| Compound | Symmetry | Case | Method | Remark | Surface energy γ [J m⁻²] |
|---|---|---|---|---|---|
| LiMgInO<sub>3</sub> | Imm2, No. 44 | (0 1 0)-oriented surface, film thickness 10.7 Å | PBEsol | - | 0.9 |
| AuAg | P-6m2, No. 187 | (11-20)-oriented surface, film thickness 8.6 Å | WC | doubtful: it includes the strain energy of another functional's geometry | 1.3 |
| MnCuGa | P-62m, No. 189 | (10-10)-oriented surface, film thickness 20.1 Å | r2SCAN | - | 1.3 |
| Ti<sub>5</sub>Se<sub>4</sub> | I4/m, No. 87 | (1 0 1)-oriented surface, film thickness 9.7 Å | PBEsol | - | 1.6 |
| Pt6Ga8Ge | R-3 | (10-11) surface, 11.8 Å film | PET-OMAD-S (machine-learned potential) | - | 1.2 |
| AgSn5 | Cmmm | (100) surface, 5.0 Å film | r2SCAN | - | 0.2 |
| ordered Cd<sub>0.6</sub>Zn<sub>0.4</sub>S<sub>0.4</sub>Te<sub>0.6</sub> | Imm2, No. 44 | (1 0 0)-oriented surface, film thickness 6.4 Å | LDA | doubtful: it includes the strain energy of another functional's geometry | 0.4 |
| BaAu<sub>5</sub> | P6/mmm, No. 191 | (10-10)-oriented surface, film thickness 8.0 Å | HSE06 | doubtful: it includes the strain energy of another functional's geometry | 0.9 |
| CoCuAl | P21/m | (100) surface, 15.4 Å film | vdW-DF-cx | doubtful: it includes the strain energy of another functional's geometry | 2.0 |
| Ti<sub>2</sub>W | I4/mmm, No. 139 | (1 1 0)-oriented surface, film thickness 9.0 Å | HSE06 | doubtful: it includes the strain energy of another functional's geometry | 2.2 |
| Zr<sub>2</sub>N<sub>2</sub>O | I4/mmm, No. 139 | (1 0 0)-oriented surface, film thickness 10.0 Å | vdW-DF2 | doubtful: it includes the strain energy of another functional's geometry | 1.0 |
| Rh3Ga | Pm-3m | (111) surface, 13.1 Å film | r2SCAN+SOC | - | 1.6 |
| Sr4O3F2 | C2/m | (001) surface, 15.3 Å film | PET-OMat-S (machine-learned potential) | - | 0.3 |
| BiAsS<sub>3</sub> | Pnma, No. 62 | (0 1 0)-oriented surface, film thickness 5.7 Å | PET-OMat-S (machine-learned potential) | - | 0.3 |
| YPd<sub>2</sub>Ge<sub>2</sub> | I4/mmm, No. 139 | (1 0 0)-oriented surface, film thickness 8.4 Å | r2SCAN+SOC | - | 1.4 |
| IrPtGe<sub>2</sub> | P2<sub>1</sub>/m, No. 11 | (0 1 0)-oriented surface, film thickness 5.5 Å | HSE06 | doubtful: it includes the strain energy of another functional's geometry | 1.7 |
| KCuO<sub>2</sub> | Cmcm, No. 63 | (1 0 0)-oriented surface, film thickness 8.9 Å | HSE06 | - | 0.2 |
| LiBa<sub>2</sub>AgP<sub>2</sub> | P-6m2, No. 187 | (11-20)-oriented surface, film thickness 11.1 Å | r2SCAN+D3(BJ)-ATM+SOC | doubtful: it includes the strain energy of another functional's geometry | 0.9 |
| Y3NiGa3Sn2 | P-62m | (10-10) surface, 18.7 Å film | HSE06 | doubtful: it includes the strain energy of another functional's geometry | 0.8 |
| MgCdSSe | P4/mmm | (110) surface, 13.6 Å film | r2SCAN | - | 0.3 |
| Zr<sub>2</sub>PdGa | P4/mmm, No. 123 | (1 1 0)-oriented surface, film thickness 10.7 Å | PBEsol | - | 1.7 |
| Ca<sub>4</sub>S<sub>3</sub> | R-3m, No. 166 | (10-11)-oriented surface, film thickness 10.2 Å | r2SCAN | - | 1.1 |
| Heusler TiPd<sub>2</sub>In | - | (1 1 0)-oriented surface, film thickness 4.5 Å | r2SCAN+rVV10+SOC | doubtful: it includes the strain energy of another functional's geometry | 1.6 |
| ScTaRuFe | F-43m, No. 216 | (1 1 0)-oriented surface, film thickness 4.4 Å | PBEsol | - | 2.3 |